| formula | symmetry | system | functional | remark | distance between the Ti-Al neighbours that the load stretches most (at 35% tensile strain) [Å] | distance between the Ti-Al neighbours that the load stretches most (at 37.5% tensile strain) [Å] | distance between the Ti-Al neighbours that the load stretches most (at 40% tensile strain) [Å] | distance between the Ti-Al neighbours that the load stretches most (at 42.5% tensile strain) [Å] | distance between the Ti-Al neighbours that the load stretches most (at 45% tensile strain) [Å] |
|---|---|---|---|---|---|---|---|---|---|
| titanium monoaluminide | P4/mmm, #123 | L10 structure, in tension along [001], other stresses relaxed | DFT (r2SCAN) | past the first instability in r2SCAN | 3.325 | 3.365 | 3.406 | 3.448 | 3.489 |